Simulation summary

When Cd₅S₂Se₃(100) surface (space group #44) (8.5 Å thick film) is calculated with LDA (remark: doubtful: it includes the strain energy of another functional's geometry), the γ_surf is 0.5 J/m2.

We ran r²SCAN on Ni₃AgSn₂Sb(010) surface (space group #8) (10.3 Å thick film) and found that its γ_surf is 1.0 J/m2.

When the (11-20) surface of TiZnGa (space group P-6m2) (12.5 Å film) is calculated with PET-OMat-S (machine-learned potential), the γ_surf is 1.3 J/m2.

We ran HSE12s on RuRhAlSi(110) surface (space group #216) (10.4 Å thick film) (remark: doubtful: it includes the strain energy of another functional's geometry) and found that its γ_surf is 1.8 J/m2.

When the (100) surface of Tl5BiTe4 (space group C2/m) (9.6 Å film) is calculated with r²SCAN+SOC (remark: doubtful: it includes the strain energy of another functional's geometry), the γ_surf is 0.1 J/m2.

We ran HSEsol on the (100) surface of Mn2Ni4Zn3 (space group C2/m) (11.2 Å film) (remark: doubtful: it includes the strain energy of another functional's geometry) and found that its γ_surf is 1.8 J/m2.

We ran r²SCAN on the (10-10) surface of Li2BaMg2Si2 (space group R-3m) (3.9 Å film) (remark: doubtful: it includes the strain energy of another functional's geometry) and found that its γ_surf is 0.9 J/m2.

We ran WC on Zn₂GeTe₄(101) surface (space group #121) (16.0 Å thick film) (remark: doubtful: it includes the strain energy of another functional's geometry) and found that its γ_surf is 0.3 J/m2.